{"formula": "Al,Ga-codoped polar orthorhombic (Pca2_1) ZrO2 with Al on 3.12% and Ga on 3.12% of the cation sites and compensating vacancies on 1.56% of the O sites", "case": "zero pressure, one Zr30AlGaO63 SQS", "xc": "GGA-PBEsol", "remark": "not checked against measurements", "average high-frequency dielectric constant ε∞": 5.41}
{"formula": "isolated system of one neutral palladium atom and one neutral lead atom", "case": "lowest-lying state found, measured from the free-atom dissociation limit", "xc": "scalar-relativistic ωB97M-V", "remark": "not checked against measurements", "E_int at R = 0.9 Å [eV]": 500.2, "E_int at R = 1 Å [eV]": 318.9, "E_int at R = 1.1 Å [eV]": 206.7}
{"formula": "clean (110) facet of W", "case": "bis(cyclopentadienyl)dihydridomolybdenum adsorbed on a full inhibitor layer of butanethiol (bound by BuSH → C4H9* + S* + ½ H2; 2.7 per nm²), lateral cell area 1.48 nm², under 10 Pa of gas", "xc": "transition-state theory on r²SCAN+rVV10", "remark": "not checked against measurements; with estimated vibrations", "log10(equilibrium coverage) of the molecularly adsorbed species at 250 °C, as a fraction of sites and with reactions neglected": -6.9}
{"formula": "clean rutile GeO2(110) surface", "case": "etch step *Ge + *OH + HF(g) → *Ge-F + H2O(g) (HF turning OH into H2O; once the site has reacted with 1 HF), surface area of 1.07 nm² per cell", "xc": "rev-vdW-DF2//r²SCAN+rVV10", "remark": "not checked against measurements; sensitive to the slab's thickness", "intrinsic activation energy (relative to the adsorbed reactant) [eV]": 0.11, "ΔETS (relative to the separated reactants) [eV]": -0.39, "Ea,rev (from the adsorbed products) [eV]": 0.06}